V_O defect in amorphous In-Ga-Zn oxide, In/Ga/Zn = 1/3/6, 154-atom supercell, sample 7
functional: r²SCAN
remark: a learned potential made the glass; not checked against measurements
average relative energy across all O sites, each only locally relaxed, with the most stable configuration found as zero, charge +2: 1.86 eV
σ$_E$ over all O sites (q = +2, each only locally relaxed): 0.64 eV

amorphous InGaZnO_x (In/Ga/Zn molar ratio 1/4/1), Ga atom (with a share of the trapped electrons; neighbours O at 1.89, 1.97 and 1.99 Å; nearest metal Zn at 2.37 Å; 2.51 Å from the defect) at interstitial H (charge -1; as a hydroxyl; nearest metals Ga at 2.4 Å, Ga at 2.4 Å, Ga at 2.4 Å, Ga at 2.5 Å and Ga at 2.8 Å)
functional: r2SCAN ΔSCF
remark: not checked against measurements; a learned potential made the glass; it may ionize in a larger cell; metals trap two of the electrons, and in HSE06 such forms are almost never as stable as charge +1; without the cell's charged background, about 0.2 eV higher per unit of positive charge
core-electron binding energy shift ΔCEBE of Ga 2p from the Ga mean in the defect-free film: -0.80 eV

amorphous Ga-Zn-O with Ga:Zn = 1:5, Zn atom (neighbours O at 1.90, 1.98 and 2.00 Å; nearest metal Ga at 2.68 Å; 1.94 Å from the defect) at an O vacancy (charge +1; the missing O was bonded to 1 Ga and 3 Zn; nearest metals Ga at 1.5 Å, Zn at 1.9 Å, Zn at 2.2 Å, Zn at 2.3 Å and Zn at 3.4 Å)
functional: HSE06 on r2SCAN geometries
remark: not checked against measurements; a learned potential made the glass; the isotropic part lacks core polarization; this form is never the stable one in HSE06
⁶⁷Zn isotropic hf coupling: 151 MHz
⁶⁷Zn hyperfine tensor eigenvalue closest to zero: 139 MHz
principal ⁶⁷Zn hyperfine coupling constant of intermediate magnitude: 142 MHz
principal ⁶⁷Zn hyperfine coupling constant of largest magnitude: 172 MHz

amorphous In-Ga-Zn oxide (In:Ga:Zn = 3:1:1), O atom (neighbours In at 2.07 Å (which has 5 O), In at 2.10 Å (5 O), In at 2.24 Å (6 O), In at 2.33 Å (6 O)), defect-free, quenched sample 1, 1 eV broadening, energy scale calibrated to ZnO's measured peak
functional: r2SCAN with half a core hole
remark: such values missed their lab check; a learned potential made the glass
O K-edge absorption onset at a cross section of 0.25 Mb: 531.45 eV
centroid energy of the O K-edge absorption spectrum between 528 and 548 eV: 538.49 eV
X-ray absorption peak energy E$_p$ (O K edge, 1st of 3 peaks): 533.7 eV
photon energy of O K-edge absorption peak 2 of 3: 537.9 eV
O K-edge photoabsorption peak location (no. 3 of 3): 541.2 eV

hexagonal La$_2$O$_3$ (P$\bar{3}$m1), ($\mathrm{V_{O}}$–$\mathrm{V_{O}}$) defect complex, charge -3, spin 3/2, on the O site with 4 La at a mean 2.39 Å and the O site with 4 La at a mean 2.39 Å, about C2h symmetry, nucleus: O with 4 La at 2.35 to 2.45 Å, 4.59 Å from the atom with the most spin, mean of 2 alike
functional: r2SCAN on HSE06 geometries
remark: the ground state is unsure
Voronoi spin population of the atom: 0.038 electrons

HfO2 (Pca21), Ce on Hf's site
functional: r2SCAN with HSE06 band edges
remark: not checked against measurements
E$_{ZPL}$ (hole capture, initial charge -1): 3.69 eV
Franck-Condon shift d$_{FC}$ for capture of a hole by a center of charge -1: 0.90 eV
average phonon energy for hole capture in charge state -1: 70 meV
Huang–Rhys factor (lower bound) for hole capture in the -1 charge state: 12.9
classical barrier height E$_b$ for nonradiative h⁺ capture at q = -1: 2.15 eV
300 K emission peak width (FWHM) for capture of a VBM hole by the -1 charge state: 0.63 eV

rutile-based superlattice of TiO$_2$ and ZrO$_2$ layered parallel to the (100) plane, 1 and 1 cation planes in turn, stress-free, space group Cmc21, the ideal rutile cell's axes
functional: GGA-PBEsol
remark: not checked against measurements; undoped rutile TiO2 comes out much too soft
average polar displacement of Ti along a: 0.000 Å
avg. Ti polar shift ∥ b: 0.000 Å
avg. Ti polar shift ∥ c: 0.239 Å

cubic Rh (Fm$\bar{3}$m), $\mathrm{P_{Rh}}$ defect
functional: RPBE
remark: not checked against measurements
formation energy relative to the most stable P site: 0.00 eV

clean CoSi$_2$(111) with the surface stacking sequence Si/Co/Si, C atom (bonded to H, N and C; one of 2 alike) of intact adsorbed pyridine, adsorbate coverage of 0.91 per nm²
functional: RPBE ΔSCF on r2SCAN+rVV10 geometries
remark: its lab check passed, but had no case like this
C 1s core-level binding energy relative to E$_F$ (calibrated against one experimental peak): 285.06 eV

[Pd(C$_2$H$_3$N$_3$)(H$_2$O)$_3$]²⁺ in aqueous solution, square planar, singlet, ligand bound by 1 ring N, protonated at ring N; ligand, in any protonation state: 1,2,4-triazole
functional: ωB97M-V/SMD//B3LYP-D4 with no outer waters
WBI between Pd and the donor N atom in the ligand ring: 0.47
WBI_min(Pd–OH2): 0.27
WBI_max(Pd–OH₂): 0.34

peroxide defect formed by hole self-trapping (charge state +2) in amorphous In-Ga-Zn-O (In:Ga:Zn = 1:1:2), on atoms within a few Å of an O site at the top of the valence band, originally bonded to Zn at 1.95 Å, Zn at 2.02 Å, In at 2.12 Å, In at 2.35 Å
functional: HSE06 (relaxed in HSE06)
remark: a learned potential made the glass; not checked against measurements, and a related check on crystals missed; one site in one model
U_eff: -1.20 eV

second transition state in the aqueous oxidation of the Si-H bond of Si-H at a corner of a ten-atom cage cut from silicon and capped with H, as on a (111) face (a cluster model of silicon) by HO2⁻, 3 further explicit waters, etchant at 1 mol/L, multistep oxidation; at this point: H-O forms, Si-H breaks and O-O breaks
functional: B3LYP-D4/C-PCM
silicon–hydrogen separation along the bond to the leaving group: 1.590 Å
magnitude of the imaginary wavenumber: 660 cm^-1

CH$_2$NH* dissociation to CH$_2$* + NH* over the Ru/Si-terminated CsCl-type RuSi(110) slab
functional: RPBE//rev-vdW-DF2
remark: not checked against measurements
surface reaction energy ΔE, each adsorbate in its own cell: 0.26 eV

CdI2-type TiTe$_2$, geometry optimized at the r²SCAN level
functional: GGA-PBEsol
remark: without dispersion, so weakly bound layers or chains may lie too far apart; the lattice has imaginary phonons at 295 K in one or more functionals
Sharvin conductance per unit area through the (0001) plane: 0.143 ×10¹⁵ S/m²
Sharvin conductance per unit area through the (10$\bar{1}$0) plane: 0.309 ×10¹⁵ S/m²
Sharvin conductance per unit area through the (11$\bar{2}$0) plane: 0.316 ×10¹⁵ S/m²
Sharvin conductance per unit area through the (10$\bar{1}$1) plane: 0.296 ×10¹⁵ S/m²

gas-phase WF$_4$(OH) fragmentation yielding WF$_4$ and OH
functional: r2SCAN-D4//ωB97X-D3(BJ)
remark: not checked against measurements
BDE at 0 K: 4.13 eV

gaseous AlMe2(SH)⁻, doublet, anion of: dimethyl(sulfanyl)aluminium
functional: ωB97X-D3(BJ)
centre-to-ligand Al–C distance: 2.008 Å
R_Al–S: 2.315 Å
C–Al–C interatomic angle: 113 °
smallest C–Al–S bond angle: 104 °
max. bond angle C-Al-S: 109 °

hexagonal Ni$_2$SbTe$_2$ (P6$_3$/mmc), geometry optimized at the r²SCAN level
functional: r2SCAN with spin–orbit coupling + Boltzmann transport with a constant mean free path
remark: the same calculation in r2SCAN missed its lab check; without dispersion, so weakly bound layers or chains may lie too far apart; so anisotropic that a polycrystal's value can lie far from the mean
single-band carrier concentration at 295 K from the absolute value of the mean R$_H$: 2.44 ×10²² cm⁻³
295 K Hall mobility per nm of MFP: 1.12 cm²/Vs

clean Mo(110) compared with amorphous SiO$_2$ with an OH density of 4.1 nm⁻², initial uptake of Mo(CO)6 after the inhibitor butanoic acid (100 Pa; a full layer wherever it stays), precursor supplied at 10 Pa
functional: transition-state theory on optB88-vdW//r2SCAN+rVV10 (no better than guessing on published processes)
remark: r2SCAN+rVV10 missed its lab check on sticking probabilities; first steps on ideal surfaces, not a film's selectivity; one patch of a glass that a learned potential made; the slab has a lower form; this approach missed its lab check on selectivity; uptake on Mo(110) is rough; uptake on SiO2 is rough
lg of the substrate-to-substrate uptake rate ratio, Mo(110) divided by SiO$_2$, T = 150 °C: -16.1

reaction RuCp2* → Ru(Cp)* + (Cp)* on Ru(0001) precovered with 5.0 O per nm², A = 1.59 nm²
functional: optB88-vdW//rev-vdW-DF2
remark: the same calculation in rev-vdW-DF2 missed its lab check on clean surfaces' barriers; DFT didn't follow the whole path; the clean surface's value is doubtful
change in apparent activation energy relative to the clean surface, both measured from the gas phase: 0.23 eV

carbon at the Σ5 [001](210) symmetrical tilt grain boundary in fcc iridium, interstitial, 1.21 solute atoms/nm²
functional: LAK + Landauer transport
remark: the same calculation in r2SCAN missed its lab check on pure metals' clean boundaries; may not be converged
segregation-induced change in GB specific resistance: 0.004 fΩ m²
resistance-area product: 0.488 fΩ m²
mean electron reflection probability: 49.6 %
ballistic Landauer conductance per unit area: 1.017 ×10¹⁵ S/m²

(0001) face of beta-Si$_3$N$_4$ carrying 6.0 NH$_2$ and 6.0 NH groups per square nanometer, etch step (*N)2(*NH)SiH + HF(g) + H2O(g) → (*N)2(*NH)SiF + H2(g) + H2O(g) (HF replacing H, with H2O as the proton's relay), in-plane cell area of 1.50 nm²
functional: transition-state theory on HSE06-D3(BJ)//r2SCAN+rVV10 with a CCSD(T) cluster correction
remark: r2SCAN+rVV10 missed its lab check on barriers; a higher saddle may lie on the way
log10 k (k in s⁻¹, reaction from the adsorbed state, 25 °C): -25.2
log10 k (k in s⁻¹, reaction from the adsorbed state, 250 °C): -9.0
log10 k (k in s⁻¹, reaction from the adsorbed state, 600 °C): -0.4

the reactant complex of the gas-phase ligand exchange RhF6 + AlCl3 → RhClF5 + AlCl2F, quartet
functional: ωB97X-D3(BJ)
Rh–F distance (bond broken in the reaction): 2.01 Å
Mayer bond index of the Rh-F bond that the reaction cleaves: 0.41
Al–Cl distance (bond broken in the reaction): 2.20 Å
Mayer bond index of the Al-Cl bond that the reaction cleaves: 0.82
Rh-Cl internuclear distance for the bond formed in going from reactants to products: 4.32 Å
Rh-Cl MBO (bond formed on reaction): 0.00

two-atom system of uncharged Na and P in free space, lowest-lying electronic state obtained
functional: scalar-relativistic r2SCAN
HOMO eigenvalue at an interatomic distance of 0.8 Å: -4.94 eV
HOMO eigenvalue at an interatomic distance of 0.9 Å: -4.80 eV
HOMO eigenvalue at an interatomic distance of 1 Å: -4.71 eV
HOMO eigenvalue at an interatomic distance of 1.1 Å: -4.66 eV
HOMO eigenvalue at an interatomic distance of 1.2 Å: -4.62 eV
HOMO eigenvalue at an interatomic distance of 1.3 Å: -4.57 eV

NbAl3 (I4/mmm)
functional: r²SCAN
cell length a: 3.831 Å
lattice parameter c: 8.570 Å

Si–N bond rupture upon HF attack on the silicon nitride model compound Si(NH$_2$)$_2$F-NHSiH$_3$ in aqueous media, 2 additional explicit water molecules, 1 M etchant, associative mechanism
functional: ωB97M-V/C-PCM//B3LYP-D4
remark: this method missed its lab check; the change with temperature is unreliable; probably overstates the barrier, as another protonated group would leave first; ωB97M-V's Si-N barriers are far below those from measured etch rates
log10(k$_{Eyring}$/s⁻¹) per bond at 80 °C with 1 mol/L etchant: 3.8

two-atom system of uncharged Ti and Cu in free space, lowest-lying state found, rV(r)/(Z_1Z_2) in atomic units
functional: scalar-relativistic r2SCAN
remark: not checked against measurements
Coulomb screening function at an internuclear distance of 0.5 Å: 0.0606
Coulomb screening function at an internuclear distance of 0.6 Å: 0.0376
Coulomb screening function at an internuclear distance of 0.7 Å: 0.0243

two-atom system of uncharged V and Ge in free space, lowest electronic state found, relative to the separated-atom limit
functional: scalar-relativistic LDA
remark: not checked against measurements
interatomic potential energy U(r) at r = 1.2 Å: 37.04 eV
interatomic potential energy U(r) at r = 1.3 Å: 22.61 eV
interatomic potential energy U(r) at r = 1.4 Å: 13.51 eV
interatomic potential energy U(r) at r = 1.5 Å: 7.497 eV
interatomic potential energy U(r) at r = 1.6 Å: 3.427 eV
interatomic potential energy U(r) at r = 1.8 Å: -0.839 eV

a-InGaZnO$_4$ cooled at a rate of 270 × 10¹² K/s, O atom (bonded to 2 In and 1 Zn at 1.94 to 2.06 Å), quenched, defect-free, sample ID 2
functional: LAK on r2SCAN geometries
remark: such values missed their lab check; a learned potential made the glass
nuclear quadrupole coupling constant C_Q of ¹⁷O: 4.94 MHz

clean (2 × 1) Si(001) surface, band of the rock of SiH3 bonded to C (the higher in wavenumber of 2 such; 2 modes per cell) at the reacting site after the step SiH4(g) → SiH3* + H* (at the two atoms of one dimer (bare Si and bare C)), simulation cell of 2.4 nm²
functional: r2SCAN+rVV10
remark: the structure has an imaginary mode, so may not be a minimum; the product may have lower forms
band composition (share of the assigned motion): 47 %

Zn on Sn's site in free-standing monolayer SnSe (puckered)
functional: dielectric-dependent range-separated hybrid r2SCAN
remark: one charge is never the lowest in HSE06 (negative U); such values missed their lab check
(-2/-1) thermodynamic transition level above the valence band edge: 1.87 eV
(-2/-1) thermodynamic transition level below the conduction band edge: 0.32 eV
charge-state transition energy E(-1/-2) on the absolute vacuum scale: -3.21 eV

Mo substituting for Hf in free-standing monolayer 1T-HfS$_2$
functional: HSE
stable charge state at midgap Fermi level: -1 e
largest stable q (signed): 1 e
minimum stable defect charge q$_{min}$: -1 e

hydroxyl-terminated α-Al$_2$O$_3$(0001) (15.3 μ-OH/nm²), band of the O-H stretch of hydrogen-bonded OH bonded to two Al (the lower in wavenumber of 2 such; one mode per cell) at the reacting site after the step O-H* + MoCl5 → O-MoCl4* + HCl, simulation cell of 1.4 nm²
functional: r2SCAN+rVV10
remark: not checked against measurements; the product may have lower forms
IR band intensity per simulation cell (electric field along the surface normal): 1.2 km/mol